First-principles data

We ran PBE0-D3(BJ) on gaseous NbF5(PH3) and found that its shortest Nb-F distance (centre to ligand) is 1.836 Å, its longest Nb-F distance (centre to ligand) is 1.868 Å, its Nb-P distance (centre to ligand) is 2.816 Å, its intrinsic atomic orbital charge on the central Nb is 2.10 e and its Bader charge on the central Nb is 3.08 e.
We ran ωB97X-D3(BJ) on gaseous NbF3 (name: niobium trifluoride) (remark: a ground state's spin is unsure) and found that its shortest Nb-F distance (center to ligand) is 1.863 Å, its longest Nb-F distance (center to ligand) is 1.887 Å, its smallest F-Nb-F angle is 105 degrees and its largest F-Nb-F angle is 127 degrees.
When gaseous [NbF5]2 is calculated with PBE0-D3(BJ), the shortest Nb-F distance (centre to ligand) is 1.821 Å, the longest Nb-F distance (centre to ligand) is 2.090 Å, the intrinsic atomic orbital charge on the central Nb is 2.19 e, the Bader charge on the central Nb is 3.16 e and the distance between the two central atoms is 3.412 Å.